- reduced-density amorphous InGaZnO4 (ρ = 5.53 g cm⁻³), Ga atom (bonded to 4 O at 1.84 to 1.88 Å), quenched, defect-free, sample ID 4: HSE06 on r2SCAN geometries (remark: such values missed their lab check; a learned potential made the glass) gallium-71 quadrupolar coupling C_Q -13.5 MHz
- Ga-Zn-O in the amorphous phase (Ga:Zn at. ratio 5:1), Ga atom (with a share of the trapped electrons; neighbours O at 1.89, 1.91 and 1.95 Å; nearest metal Ga at 2.48 Å; 3.94 Å from the defect) at interstitial H (charge -1; as a hydroxyl; nearest metals Ga at 2.3 Å, Zn at 2.4 Å, Ga at 2.5 Å, Ga at 2.6 Å and Ga at 2.7 Å): r2SCAN (remark: such values missed their lab check; a learned potential made the glass; metals trap two of the electrons, and in HSE06 such forms are almost never as stable as charge +1; includes a lasting rearrangement of the glass) gallium-71 quadrupolar coupling C_Q -24.5 MHz, η_Q 0.39
- amorphous Ga2O3, Ga atom (bonded to 5 O; 2.62 Å from the defect) at interstitial H (charge +1; as a hydroxyl; nearest metals Ga at 2.5 Å, Ga at 2.6 Å, Ga at 2.6 Å, Ga at 3.2 Å and Ga at 3.3 Å): r2SCAN (remark: such values missed their lab check; a learned potential made the glass) gallium-71 quadrupolar coupling C_Q 20.3 MHz, η_Q 0.43
- amorphous In-Ga-Zn oxide (In:Ga:Zn = 1:2:1), Ga atom (bonded to 5 O; 3.32 Å from the defect) at interstitial H (charge +1; as a hydroxyl; nearest metals Ga at 2.5 Å, Ga at 2.5 Å, In at 2.6 Å, Ga at 2.9 Å and Ga at 3.3 Å): HSE06 on r2SCAN geometries (remark: such values missed their lab check; a learned potential made the glass) gallium-71 quadrupolar coupling C_Q 8.7 MHz